First-principles data

We ran DFT-r2SCAN on Sc₂CuZn (#63) and found that its shear modulus is 41.1 GPa, its Young's modulus is 106 GPa, its negative ratio of transverse to axial strain is 0.30, its volumetric mass density is 5.14 g cm⁻³, its hydrostatic bulk modulus is 86.1 GPa and its universal elastic anisotropy index is 0.35. When Ca₆N₂Te₃ (#167) is calculated with r2SCAN+rVV10, the shear modulus is 35.4 GPa, the Young's modulus is 86.4 GPa, the negative ratio of transverse to axial strain is 0.22, the volumetric mass density is 4.00 g cm⁻³, the hydrostatic bulk modulus is 51.6 GPa and the universal elastic anisotropy index is 0.25. We ran DFT-r2SCAN on Y4Ir2In5 (P2/m) and found that its shear modulus is 33.0 GPa, its Young's modulus is 85.6 GPa, its negative ratio of transverse to axial strain is 0.30, its volumetric mass density is 8.16 g cm⁻³, its hydrostatic bulk modulus is 69.6 GPa and its universal elastic anisotropy index is 0.55. We ran DFT-r2SCAN on TiVCAs (#186) and found that its shear modulus is 134 GPa, its Young's modulus is 327 GPa, its negative ratio of transverse to axial strain is 0.22, its volumetric mass density is 6.19 g cm⁻³, its hydrostatic bulk modulus is 197 GPa and its universal elastic anisotropy index is 0.25. We ran r2SCAN+rVV10 on C₁₁H₉N₃O₄ (#11) and found that its shear modulus is 9.4 GPa, its Young's modulus is 24.9 GPa, its negative ratio of transverse to axial strain is 0.33, its volumetric mass density is 1.64 g cm⁻³, its hydrostatic bulk modulus is 17.4 GPa and its universal elastic anisotropy index is 34. When YNiCuZn (#160) is calculated with DFT-r2SCAN, the shear modulus is 36.9 GPa, the Young's modulus is 97.7 GPa, the negative ratio of transverse to axial strain is 0.32, the volumetric mass density is 6.81 g cm⁻³, the hydrostatic bulk modulus is 88.6 GPa and the universal elastic anisotropy index is 0.59. When BaCu₃GaS₄ (#154) is calculated with DFT-r2SCAN, the shear modulus is 34.2 GPa, the Young's modulus is 88.5 GPa, the negative ratio of transverse to axial strain is 0.29, the volumetric mass density is 4.88 g cm⁻³, the hydrostatic bulk modulus is 71.3 GPa and the universal elastic anisotropy index is 0.02. We ran DFT-r2SCAN on ZrNiZn (#189) and found that its shear modulus is 47.7 GPa, its Young's modulus is 129 GPa, its negative ratio of transverse to axial strain is 0.35, its volumetric mass density is 7.74 g cm⁻³, its hydrostatic bulk modulus is 144 GPa and its universal elastic anisotropy index is 1.2. When Y₃IrPt₂In₂Sn (#38) is calculated with DFT-r2SCAN, the shear modulus is 41.8 GPa, the Young's modulus is 112 GPa, the negative ratio of transverse to axial strain is 0.34, the volumetric mass density is 10.3 g cm⁻³, the hydrostatic bulk modulus is 114 GPa and the universal elastic anisotropy index is 0.55. We ran DFT-r2SCAN on Zr₂Ru₃Si₄ (#15) and found that its shear modulus is 110 GPa, its Young's modulus is 281 GPa, its negative ratio of transverse to axial strain is 0.27, its volumetric mass density is 7.44 g cm⁻³, its hydrostatic bulk modulus is 207 GPa and its universal elastic anisotropy index is 0.05. We ran DFT-r2SCAN on TiPd5Ag2 (I4/mmm) and found that its shear modulus is 59.2 GPa, its Young's modulus is 158 GPa, its negative ratio of transverse to axial strain is 0.34, its volumetric mass density is 10.7 g cm⁻³, its hydrostatic bulk modulus is 160 GPa and its universal elastic anisotropy index is 0.75. We ran DFT-r2SCAN on Ti₅MoBi₂ (#139) and found that its shear modulus is 61.0 GPa, its Young's modulus is 158 GPa, its negative ratio of transverse to axial strain is 0.29, its volumetric mass density is 8.52 g cm⁻³, its hydrostatic bulk modulus is 125 GPa and its universal elastic anisotropy index is 0.11.